Calculated properties

With HSE06, we obtain for the Mg-Ta pair (MgZr–TaZr) in monoclinic ZrO2 (P21/c) (charge -2, spin 1/2, about C1 symmetry, nucleus: O with 1 Zr at 1.98 Å, 1 Ta at 2.00 Å and 1 Mg at 2.16 Å, 2.0 Å from the atom with the most spin) a l = 1 component of the spin population in the atom's PAW sphere of -0.004 electrons.